Q: What does r2SCAN meta-GGA give for Li2RhO3 (lithium rhodate(IV)) (C2/m)?
A: The computed energy band gap is 0.00 eV.

Task: estimate the HSE06 with spin-orbit coupling result for TlAuSe (thallium gold selenide) (Cmcm).
Answer: computed energy band gap 0.80 eV

Q: What does HSE06 hybrid DFT give for CdZn4Te5 (cadmium zinc telluride) (I-4m2)?
A: The computed energy band gap is 2.01 eV.

Q: What does HSE06 hybrid DFT give for K2Si2B6O (R-3m)?
A: The computed energy band gap is 3.23 eV.

Q: What does HSE06 hybrid DFT give for MgSc2GaTiN5 (P3m1)?
A: The computed energy band gap is 1.72 eV.

Task: estimate the r2SCANh result for Ag4TeO5 (I4/m).
Answer: computed energy band gap 0.81 eV

Task: estimate the r2SCAN meta-GGA result for Cu2Cd2O5 (Fdd2).
Answer: computed energy band gap 0.72 eV

Q: What does r2SCAN meta-GGA give for MgMn3CoNi3 (P4/nmm)?
A: The computed energy band gap is 0.00 eV.

Q: What does HSE06 hybrid DFT give for NiScRhO5 (P21/c)?
A: The computed energy band gap is 0.64 eV.

Q: What does GW (G0W0@r2SCAN) give for CsRbAg2(NO3)2F2 (P-6m2)?
A: The computed energy band gap is 4.92 eV.

Task: estimate the r2SCAN meta-GGA result for Mn2Rh3O7(OH) (P21/m).
Answer: computed energy band gap 0.00 eV

Task: estimate the r2SCAN+rVV10 result for SiB2CS2 (R3m).
Answer: computed energy band gap 2.15 eV

Q: What does r2SCAN+rVV10 give for NiGaTe2 (nickel gallium telluride) (P-3m1)?
A: The computed energy band gap is 0.00 eV.

Task: estimate the r2SCAN+rVV10 result for NdPd2Sn intermetallic (P63/mcm) (spin polarisation off) (remark: 4f levels left out).
Answer: computed energy band gap 0.00 eV

Task: estimate the r2SCAN meta-GGA result for Ta4H3 (I-43d).
Answer: computed energy band gap 0.00 eV

Task: estimate the r2SCAN+U+rVV10 result for Pb2Cu9O8 (lead copper oxide) (P-1).
Answer: computed energy band gap 0.00 eV